Simulation summary

[DFT (PBEsol)] Cu2AlTeSe2 (Cmc21), (100) surface, 5.9 Å film: average DOS within approximately ±0.2 eV of the Fermi level = 0.823 states/eV per atom
[hybrid DFT (HSE06)] FeCo5Al4 (P4/mmm) (remark: doubtful: it includes the strain energy of another functional's geometry): E_f = -0.49 eV atom⁻¹
[DFT (r2SCAN)] Ru3Ir(10-10) (P63/mmc), film thickness 9.3 Å: surface energy per unit area = 3.20 J/m²
[PET-OMat-S (machine-learned potential)] PdIn (P6/mmm), neutral Pd interstitial, 36-atom cell, In-rich: energy of formation = 1.17 eV
[PET-OMat-S (machine-learned potential)] Y3MnAl3Ge2 (P-62m) (remark: not the ground state; without LO-TO splitting): highest Γ-point phonon frequency = 274 1/cm
[r²SCAN+rVV10] Ti2Ir2CoCuAl2 (P-4m2): average DOS within approximately ±0.4 eV of the Fermi level = 0.470 states/eV per atom, spin polarization P close to the Fermi level = 33.41 %, max. atomic spin moment m_s = 1.455 μ_B
[HISS] ordered InP0.25As0.75(010) (Pmn21), film thickness 17.1 Å: calculated direct gap E_g,dir = 1.465 eV
[DFT (PBEsol)] ordered LaSe0.5S0.5 (P4/mmm): average DOS within approximately ±0.4 eV of the Fermi level = 0.571 states/eV per atom
[PBEsol+SOC] Fe5CoPt4(110) (Pmmm), film thickness 4.3 Å: surface energy per unit area = 2.09 J/m²
[DFT (PBEsol)] A15 Ta3Pt: isotropic aggregate V_P = 4.578 km/s, transverse elastic wave velocity in the polycrystal = 2.366 km/s, Debye temperature derived from elastic moduli = 307.1 K
[hybrid DFT (HSE06)] ZrTiB (Cm): E_f = -0.50 eV atom⁻¹
[hybrid DFT (HSE06)] FePd5 (Cmmm), (010) surface, 22.9 Å film: net spin moment = 0.89 μB per atom
[TASK] D019 Co3Pt: net spin moment = 1.55 μB per atom
[hybrid DFT (HSE06)] KAuTe2 (P4/mbm), (100) surface, 16.1 Å film: surface energy per unit area = 0.12 J/m²
[PET-OMat-S (machine-learned potential)] NbIr3 (Pm-3m), Ta at the Ir position, 1-in-24 replacement: ΔE_sub = 0.52 eV
[DFT (r2SCAN)] Fe5Si3 (P63/mcm), Ir at the Fe position (8-fold site), 1-in-20 replacement: average DOS within approximately ±0.4 eV of the Fermi level = 0.661 states/eV per atom, spin polarization P close to the Fermi level = -59.51 %, total spin moment m_s of the cell = 36.06 μ_B, max. atomic spin moment m_s = 2.340 μ_B